First-principles data

With r²SCAN+rVV10, we obtain for a 6-atom Sb cluster on Si(111), with one CH3 on each top Si atom (lowest heaped or upright form) a shortest Sb-Sb distance within the cluster of 2.85 Å, a shortest distance to a surface H atom of 3.16 Å, a net Bader charge on the cluster of 0.04 e, a net Hirshfeld spin moment on the cluster of 0.0 μB and an adhesion energy against the free cluster frozen in this shape (positive if bound) of 0.61 eV.
With r²SCAN+rVV10, we obtain for a 2-atom Sb cluster on bare AlN(10-10) (lowest flat-lying form) a shortest Sb-Sb distance within the cluster of 2.93 Å, a shortest distance to a surface N atom of 2.20 Å, a net Bader charge on the cluster of -0.25 e, a net Hirshfeld spin moment on the cluster of 0.0 μB and an adhesion energy against the free cluster frozen in this shape (positive if bound) of 3.97 eV.
Calculations on a 3-atom Sb cluster on bare GaN(10-10) (lowest flat-lying form) with r²SCAN+rVV10 yield a shortest Sb-Sb distance within the cluster of 2.85 Å, a shortest distance to a surface N atom of 2.11 Å, a net Bader charge on the cluster of 0.68 e, a net Hirshfeld spin moment on the cluster of 0.4 μB and an adhesion energy against the free cluster frozen in this shape (positive if bound) of 4.84 eV.
With r²SCAN+rVV10, we obtain for a 5-atom Sb cluster on monolayer h-BN (lowest flat-lying form) a shortest Sb-Sb distance within the cluster of 2.65 Å, a shortest distance to a surface N atom of 3.55 Å, a net Bader charge on the cluster of 0.07 e, a net Hirshfeld spin moment on the cluster of 1.0 μB and an adhesion energy against the free cluster frozen in this shape (positive if bound) of 0.74 eV.
With PBEsol, we obtain for Sb5 cluster adsorbed on the bare TiN(111) surface with Ti termination (energetically preferred 3D or upright adsorption geometry) (remark: the slab's magnetism may be an artefact; the heaped form may be barely stable, or a saddle) a shortest Sb-Sb distance within the cluster of 2.73 Å, a shortest distance to a surface Ti atom of 2.63 Å, a net Bader charge on the cluster of -2.33 e, a net Hirshfeld spin moment on the cluster of 0.0 μB and an adhesion energy against the free cluster frozen in this shape (positive if bound) of 11.86 eV.
With PBEsol, we obtain for a 6-atom Sb cluster on bare cubic TaN(100), distorted (lowest heaped or upright form) (remark: a soft, vacancy-free slab, unlike the real crystal) a shortest Sb-Sb distance within the cluster of 2.82 Å, a shortest distance to a surface N atom of 2.68 Å, a net Bader charge on the cluster of -1.09 e, a net Hirshfeld spin moment on the cluster of 0.0 μB and an adhesion energy against the free cluster frozen in this shape (positive if bound) of 8.39 eV.
Calculations on a 5-atom Sb cluster on α-cristobalite SiO2(101) at 4.9 F nm⁻² (lowest-energy flat-lying configuration) with r²SCAN+rVV10 (remark: the flat form isn't level) yield a shortest Sb-Sb distance within the cluster of 2.66 Å, a shortest distance to a surface F atom of 3.47 Å, a net Bader charge on the cluster of 0.11 e, a net Hirshfeld spin moment on the cluster of 1.0 μB and an adhesion energy against the free cluster frozen in this shape (positive if bound) of 0.53 eV.
With r²SCAN+rVV10, we obtain for 6-atom antimony cluster on the (0001) surface of ruthenium (lowest-energy flat-lying configuration) a shortest Sb-Sb distance within the cluster of 3.07 Å, a shortest distance to a surface Ru atom of 2.55 Å, a net Bader charge on the cluster of 1.08 e, a net Hirshfeld spin moment on the cluster of 0.0 μB and an adhesion energy against the free cluster frozen in this shape (positive if bound) of 21.29 eV.